Si substituting for Rh at the Σ5 (310)[001] symmetric tilt grain boundary in RhAl with the CsCl structure, one solute atom per 0.84 nm²
functional: r²SCAN
remark: not checked against measurements; the solute relaxes over 1 Å off that site
lowest segregation energy, referenced to a substitutional site in bulk RhAl (negative values favour segregation): -2.60 eV